DFT results

Crystal; Symmetry; Functional; Result
BaPdAuIn; R3m; r²SCAN; "Im ε_inter at ħω = 0.5 eV 61; Im ε_inter at ħω = 0.75 eV 24; Im ε_inter at ħω = 1 eV 19; Im ε_inter at ħω = 1.25 eV 17; Im ε_inter at ħω = 1.5 eV 9.8; Im ε_inter at ħω = 2 eV 6.4"
K2LiAlP2; Ibam; r²SCAN; "electron effective mass along c 0.45 m₀; electron m* (∥ b) 0.67 m₀; electron effective mass along [100] 0.70 m₀"
La3Pd2Al4; C2/m; r²SCAN; "reflectivity at 450 nm 55 %; reflectivity at 550 nm 55 %; reflectivity at 633 nm 57 %; reflectivity at 650 nm 57 %"
NbCo4Ga3; R-3m; r²SCAN; "reflectivity at 450 nm 55 %; reflectivity at 550 nm 49 %; reflectivity at 633 nm 52 %; reflectivity at 650 nm 52 %"
Hf2PdGe2; C2/m; r²SCAN; Fermi-level density of states 0.44 per eV per atom
Ba2Pd5Ga3; Ibam; r²SCAN; Fermi-level density of states 0.38 per eV per atom
ScFeGe2; Pbam; r²SCAN; Fermi-level density of states 0.44 per eV per atom
Co6GaAl5; Cmmm; r²SCAN; volume per atom 11.4 Å3/atom
Ag3Te2Se4; C2/m; r2SCAN+rVV10; "unscreened free-carrier plasma energy ħω_p 3.29 eV; lowest unscreened intraband plasma energy over electric-field directions 1.36 eV; lowest plasmon frequency 16.89 eV; solar absorptance of an opaque sample 47 %; visible light transmittance of a 10 nm film 36 %; spectral width of the hyperbolic regime 0.46 eV"
Na3AuIn3O8; C2/m; r²SCAN; "Au–O nearest-neighbor distance 2.03 Å; In–O nearest-neighbor distance 2.16 Å; Na–O nearest-neighbor distance 2.41 Å"
Zr2Co3Pt; R-3m; r²SCAN; "magnitude of CQ(Co) 34.7 MHz; highest nuclear quadrupole resonance frequency of cobalt 7.12 MHz"
SrReCl6; R-3; r2SCAN+rVV10 shifted to the HSE06 gap; "index of refraction at 589 nm for light polarized perpendicular to the c-axis 1.98; refractive index nc at 589 nm 1.99"